Simulation summary

Within r²SCAN+rVV10, La4PtSe3 in Cmmm, no. 65 is found to have a mean atomic volume of 28 Å^3/atom.
Within r²SCAN with the gap of HSE06, with independent particles, Ca16Si14BAsN32 in P2, no. 3 is found to have a max. principal optical refractive index extrapolated to zero photon energy of 2.11 and a WDD single-effective-oscillator energy E_o of 9.2 eV.
KInP2 in P21 was studied in G0W0 with spin-orbit coupling, where its calculated VBM–CBM gap equals 2.0 eV.
Within r2SCAN, ZrTaB4 in Immm is found to have a modulus of elasticity in shear of 227 GPa and an elastic modulus of 536 GPa.